Computed values

PET-OMat-S (machine-learned potential) run on molybdenum mononitride (P63/mmc, #194), neutral C interstitial, in the molybdenum-rich limit, using a cell of 32 atoms finished: formation enthalpy = 3.04 eV
optB86b-vdW run on ordered NbS0.5TeSe0.5, 2D slab (remark: doubtful: it includes the strain energy of another functional's geometry) finished: ΔE_mix vs. isostructural 2D Nb2SSe3 and 2D Nb2STe3 = -11.10 meV atom⁻¹
PBE+D3(BJ) run on SeS11 (C2, #5) (remark: doubtful) finished: unit-cell edge length a = 14.96 Å, cell length b = 8.601 Å
r2SCAN meta-GGA run on Pd2LaSb2 (P4/nmm, #129), Li-on-Pd substitution (4-fold site), with 12.5% lithium (remark: doubtful: the average over energy may be far from the value at the Fermi level itself, and can even change the other way) finished: density of electronic states g(E) within roughly 0.4 eV on either side of the Fermi level = 0.376 states/eV per atom